| crystal | symmetry | case | functional | remark | transverse ordinary magnetoresistance Δρ/ρ$_0$ (three-axis mean, B × mean free path = 100 T·nm) [%] | transverse ordinary magnetoresistance Δρ/ρ$_0$ (three-axis mean, B × mean free path = 1000 T·nm) [%] | orbital Δρ/ρ (B ∥ I, three-axis average, Bℓ = 100 T nm) [%] | orbital Δρ/ρ (B ∥ I, three-axis average, Bℓ = 1000 T nm) [%] |
|---|---|---|---|---|---|---|---|---|
| B2 RuSc | - | DFT-r2SCAN optimised crystal structure | PBEsol + Boltzmann transport with a constant mean free path | not checked against measurements | 0.71 | 21 | 0.20 | 6.3 |
| antiperovskite La3InN | Pm-3m | r2SCAN structure | HSE06 + Boltzmann transport with a constant mean free path | not checked against measurements; without dispersion, so weakly bound layers or chains may lie too far apart | 0.73 | 16 | 0.16 | 2.1 |
| AlAuCa | Pnma, #62 | after r2SCAN structural relaxation, unit cell with b < a < c | r²SCAN + Boltzmann transport with a constant mean free path | not checked against measurements | 1.9 | 46 | 0.85 | 17 |
| Ni$_2$CaGe$_2$ | I4/mmm, #139 | DFT-r2SCAN optimised crystal structure | r²SCAN + Boltzmann transport with a constant mean free path | not checked against measurements | 1.1 | 32 | 0.63 | 15 |
| Cu$_2$TlS$_2$ | I4/mmm, #139 | DFT-r2SCAN optimised crystal structure | HSE06 + Boltzmann transport with a constant mean free path | not checked against measurements | 0.77 | 34 | 0.44 | 17 |
| ScPtGe | Pnma | r2SCAN structure, axes b < a < c | PBEsol + Boltzmann transport with a constant mean free path | not checked against measurements | 2.3 | 47 | 1.4 | 25 |
| Re$_2$Lu | P6$_3$/mmc, #194 | DFT-r2SCAN optimised crystal structure | r²SCAN+SOC + Boltzmann transport with a constant mean free path | not checked against measurements | 1.4 | 38 | 0.34 | 7.5 |
| InCa | Pm$\bar{3}$m, #221 | DFT-r2SCAN optimised crystal structure | r²SCAN+SOC + Boltzmann transport with a constant mean free path | not checked against measurements; the lattice has imaginary phonons at 295 K in one or more functionals | 1.1 | 26 | 0.050 | 1.4 |
| Be$_{12}$Co | I4/mmm, #139 | DFT-r2SCAN optimised crystal structure | PBEsol + Boltzmann transport with a constant mean free path | not checked against measurements | 0.95 | 26 | 0.34 | 4.8 |
| CaPtGa | Pnma | r2SCAN structure, axes b < a < c | r²SCAN + Boltzmann transport with a constant mean free path | not checked against measurements | 4.0 | 74 | 2.1 | 34 |
| L10 ZnPt | - | DFT-r2SCAN optimised crystal structure | r²SCAN + Boltzmann transport with a constant mean free path | not checked against measurements | 0.37 | 17 | 0.078 | 1.7 |
| L12 Pb$_3$La | - | DFT-r2SCAN optimised crystal structure | r²SCAN+SOC + Boltzmann transport with a constant mean free path | not checked against measurements | 1.4 | 31 | 1.2 | 25 |